Computed values

Formula & Symmetry & Method & Remark & Result & experiment \\
\hline
Cu2CdGeSe3S & Cm & r²SCAN & - & lattice thermal conductivity along a at 300 K by the Boltzmann equation in r2SCAN 4.41 W/(m K); lattice thermal conductivity along b at 300 K by the Boltzmann equation in r2SCAN 3.91 W/(m K); lattice thermal conductivity along c at 300 K by the Boltzmann equation in r2SCAN 4.04 W/(m K); free path beyond which half of the heat is carried at 300 K by the Boltzmann equation in r2SCAN 160.3 nm; mean lattice thermal conductivity with one isotope of each element at 300 K by the Boltzmann equation in r2SCAN 4.01 W/(m K); share of the heat-carrying phonons' scattering that is by four-phonon collisions in r2SCAN at 300 K 15.2 % & - \\
cubic OsSn & P213 & r²SCAN & - & lattice thermal conductivity along a at 300 K by the Boltzmann equation in r2SCAN 3.41 W/(m K); lattice thermal conductivity along b at 300 K by the Boltzmann equation in r2SCAN 3.41 W/(m K); lattice thermal conductivity along c at 300 K by the Boltzmann equation in r2SCAN 3.41 W/(m K); free path beyond which half of the heat is carried at 300 K by the Boltzmann equation in r2SCAN 21.8 nm; mean lattice thermal conductivity with one isotope of each element at 300 K by the Boltzmann equation in r2SCAN 3.43 W/(m K); share of the heat-carrying phonons' scattering that is by four-phonon collisions at 300 K by the Boltzmann equation in r2SCAN 5.0 % & - \\
tetragonal AgGaS2 & - & r²SCAN & - & lattice thermal conductivity along a at 300 K by the Boltzmann equation in r2SCAN 1.08 W/(m K); lattice thermal conductivity along b at 300 K by the Boltzmann equation in r2SCAN 1.08 W/(m K); lattice thermal conductivity along c at 300 K by the Boltzmann equation in r2SCAN 0.92 W/(m K); free path beyond which half of the heat is carried at 300 K by the Boltzmann equation in r2SCAN 12.2 nm; mean lattice thermal conductivity with one isotope of each element at 300 K by the Boltzmann equation in r2SCAN 1.03 W/(m K); share of the heat-carrying phonons' scattering that is by four-phonon collisions at 300 K by the Boltzmann equation in r2SCAN 32.8 % & thermal conductivity 1.5 W/(m K) (in the basal plane, 293 K), thermal conductivity 1.4 W/(m K) (along c, 293 K) \\
zincblende BePo & - & r²SCAN & - & lattice thermal conductivity along a at 300 K by the Boltzmann equation in r2SCAN 49.22 W/(m K); lattice thermal conductivity along b at 300 K by the Boltzmann equation in r2SCAN 49.22 W/(m K); lattice thermal conductivity along c at 300 K by the Boltzmann equation in r2SCAN 49.22 W/(m K); free path beyond which half of the heat is carried at 300 K by the Boltzmann equation in r2SCAN 153.1 nm; mean lattice thermal conductivity with one isotope of each element at 300 K by the Boltzmann equation in r2SCAN 49.22 W/(m K); share of the heat-carrying phonons' scattering that is by four-phonon collisions at 300 K by the Boltzmann equation in r2SCAN 11.9 % & - \\
CsErO2 & P63/mmc & r²SCAN & - & lattice thermal conductivity along a at 300 K by the Boltzmann equation in r2SCAN 9.20 W/(m K); lattice thermal conductivity along b at 300 K by the Boltzmann equation in r2SCAN 9.20 W/(m K); lattice thermal conductivity along c at 300 K by the Boltzmann equation in r2SCAN 5.19 W/(m K); free path beyond which half of the heat is carried at 300 K by the Boltzmann equation in r2SCAN 23.8 nm; mean lattice thermal conductivity with one isotope of each element at 300 K by the Boltzmann equation in r2SCAN 7.89 W/(m K); share of the heat-carrying phonons' scattering that is by four-phonon collisions at 300 K by the Boltzmann equation in r2SCAN 9.0 % & - \\
monoclinic ordered Mg0.25Zn0.75O & Cm & r²SCAN & - & lattice thermal conductivity along a at 300 K by the Boltzmann equation in r2SCAN 26.59 W/(m K); lattice thermal conductivity along b at 300 K by the Boltzmann equation in r2SCAN 31.93 W/(m K); lattice thermal conductivity along c at 300 K by the Boltzmann equation in r2SCAN 26.35 W/(m K); free path beyond which half of the heat is carried at 300 K by the Boltzmann equation in r2SCAN 117.8 nm; mean lattice thermal conductivity with one isotope of each element at 300 K by the Boltzmann equation in r2SCAN 30.49 W/(m K); share of the heat-carrying phonons' scattering that is by four-phonon collisions at 300 K by the Boltzmann equation in r2SCAN 8.3 % & - \\
Ba3(AsO4)2 & R-3m & r²SCAN & - & lattice thermal conductivity along a at 300 K by the Boltzmann equation in r2SCAN 1.34 W/(m K); lattice thermal conductivity along b at 300 K by the Boltzmann equation in r2SCAN 1.34 W/(m K); lattice thermal conductivity along c at 300 K by the Boltzmann equation in r2SCAN 1.64 W/(m K); free path beyond which half of the heat is carried at 300 K by the Boltzmann equation in r2SCAN 7.2 nm; mean lattice thermal conductivity with one isotope of each element at 300 K by the Boltzmann equation in r2SCAN 1.44 W/(m K); share of the heat-carrying phonons' scattering that is by four-phonon collisions at 300 K by the Boltzmann equation in r2SCAN 25.6 % & - \\
monoclinic Cu2CdSnTeSe3 & Cm & r²SCAN & without scattering by electrons & lattice thermal conductivity along a at 300 K by the Boltzmann equation in r2SCAN 4.39 W/(m K); lattice thermal conductivity along b at 300 K by the Boltzmann equation in r2SCAN 4.34 W/(m K); lattice thermal conductivity along c at 300 K by the Boltzmann equation in r2SCAN 4.04 W/(m K); mean lattice thermal conductivity with one isotope of each element at 300 K by the Boltzmann equation in r2SCAN 4.23 W/(m K); lattice thermal conductivity in its best direction at 300 K by the Boltzmann equation in r2SCAN 4.39 W/(m K) & - \\
CuPt-ordered Ga2AsP & R3m & r2SCAN+rVV10 & - & lattice thermal conductivity along a at 300 K by the Boltzmann equation in r2SCAN 44.28 W/(m K); lattice thermal conductivity along b at 300 K by the Boltzmann equation in r2SCAN 44.28 W/(m K); lattice thermal conductivity along c at 300 K by the Boltzmann equation in r2SCAN 40.50 W/(m K); free path beyond which half of the heat is carried at 300 K by the Boltzmann equation in r2SCAN 361.5 nm; mean lattice thermal conductivity with one isotope of each element at 300 K by the Boltzmann equation in r2SCAN 44.22 W/(m K); share of the heat-carrying phonons' scattering that is by four-phonon collisions at 300 K by the Boltzmann equation in r2SCAN 8.0 % & GaP0.5As0.5 (alloy, F-43m): thermal conductivity 0.14 W/(cm K) (polycrystal, 273 K, Te-, Se- or Si-doped, n = 2-4e18 cm-3) \\
monoclinic K2GeSe4 & P21/c & r2SCAN+rVV10 & - & lattice thermal conductivity along a at 300 K by the Boltzmann equation in r2SCAN 0.40 W/(m K); lattice thermal conductivity along b at 300 K by the Boltzmann equation in r2SCAN 0.47 W/(m K); lattice thermal conductivity along c at 300 K by the Boltzmann equation in r2SCAN 0.50 W/(m K); free path beyond which half of the heat is carried at 300 K by the Boltzmann equation in r2SCAN 12.9 nm; mean lattice thermal conductivity with one isotope of each element at 300 K by the Boltzmann equation in r2SCAN 0.46 W/(m K); share of the heat-carrying phonons' scattering that is by four-phonon collisions at 300 K by the Boltzmann equation in r2SCAN 16.4 % & - \\
arsenopyrite-type RuSbTe & - & r2SCAN+rVV10 & - & lattice thermal conductivity along a at 300 K by the Boltzmann equation in r2SCAN 19.14 W/(m K); lattice thermal conductivity along b at 300 K by the Boltzmann equation in r2SCAN 19.67 W/(m K); lattice thermal conductivity along c at 300 K by the Boltzmann equation in r2SCAN 20.17 W/(m K); free path beyond which half of the heat is carried at 300 K by the Boltzmann equation in r2SCAN 99.5 nm; mean lattice thermal conductivity with one isotope of each element at 300 K by the Boltzmann equation in r2SCAN 20.70 W/(m K); share of the heat-carrying phonons' scattering that is by four-phonon collisions at 300 K by the Boltzmann equation in r2SCAN 2.9 % & - \\
jadeite (NaAlSi2O6) & C2/c & r²SCAN & - & lattice thermal conductivity along a at 300 K by the Boltzmann equation in r2SCAN 8.28 W/(m K); lattice thermal conductivity along b at 300 K by the Boltzmann equation in r2SCAN 8.26 W/(m K); lattice thermal conductivity along c at 300 K by the Boltzmann equation in r2SCAN 12.00 W/(m K); free path beyond which half of the heat is carried at 300 K by the Boltzmann equation in r2SCAN 33.9 nm; mean lattice thermal conductivity with one isotope of each element at 300 K by the Boltzmann equation in r2SCAN 9.64 W/(m K); share of the heat-carrying phonons' scattering that is by four-phonon collisions at 300 K by the Boltzmann equation in r2SCAN 7.0 % & thermal conductivity 5.6 W/(m K) (jadeite, 298 K, average of literature measurements, mostly 20-35 C) \\
rhombohedral CdGa10O16 & R3m & r²SCAN & - & lattice thermal conductivity along a at 300 K by the Boltzmann equation in r2SCAN 6.23 W/(m K); lattice thermal conductivity along b at 300 K by the Boltzmann equation in r2SCAN 6.23 W/(m K); lattice thermal conductivity along c at 300 K by the Boltzmann equation in r2SCAN 8.32 W/(m K); free path beyond which half of the heat is carried at 300 K by the Boltzmann equation in r2SCAN 67.2 nm; mean lattice thermal conductivity with one isotope of each element at 300 K by the Boltzmann equation in r2SCAN 6.98 W/(m K); share of the heat-carrying phonons' scattering that is by four-phonon collisions at 300 K by the Boltzmann equation in r2SCAN 5.7 % & - \\
tetragonal Ag2BeSiSe4 & I-4 & r2SCAN+rVV10 & - & lattice thermal conductivity along a at 300 K by the Boltzmann equation in r2SCAN 0.88 W/(m K); lattice thermal conductivity along b at 300 K by the Boltzmann equation in r2SCAN 0.88 W/(m K); lattice thermal conductivity along c at 300 K by the Boltzmann equation in r2SCAN 0.59 W/(m K); free path beyond which half of the heat is carried at 300 K by the Boltzmann equation in r2SCAN 4.5 nm; mean lattice thermal conductivity with one isotope of each element at 300 K by the Boltzmann equation in r2SCAN 0.79 W/(m K); share of the heat-carrying phonons' scattering that is by four-phonon collisions in r2SCAN with dispersion forces at 300 K 29.6 % & - \\
monoclinic Ag2Ga2SeS3 & C2 & r²SCAN & - & lattice thermal conductivity along a at 300 K by the Boltzmann equation in r2SCAN 0.79 W/(m K); lattice thermal conductivity along b at 300 K by the Boltzmann equation in r2SCAN 0.79 W/(m K); lattice thermal conductivity along c at 300 K by the Boltzmann equation in r2SCAN 0.85 W/(m K); free path beyond which half of the heat is carried at 300 K by the Boltzmann equation in r2SCAN 7.9 nm; mean lattice thermal conductivity with one isotope of each element at 300 K by the Boltzmann equation in r2SCAN 0.79 W/(m K); share of the heat-carrying phonons' scattering that is by four-phonon collisions at 300 K by the Boltzmann equation in r2SCAN 27.6 % & - \\
Mg3SiO5 & P63mc & r²SCAN & - & lattice thermal conductivity along a at 300 K by the Boltzmann equation in r2SCAN 1.73 W/(m K); lattice thermal conductivity along b at 300 K by the Boltzmann equation in r2SCAN 1.73 W/(m K); lattice thermal conductivity along c at 300 K by the Boltzmann equation in r2SCAN 2.18 W/(m K); free path beyond which half of the heat is carried at 300 K by the Boltzmann equation in r2SCAN 2.2 nm; mean lattice thermal conductivity with one isotope of each element at 300 K by the Boltzmann equation in r2SCAN 1.90 W/(m K); share of the heat-carrying phonons' scattering that is by four-phonon collisions at 300 K by the Boltzmann equation in r2SCAN 12.7 % & - \\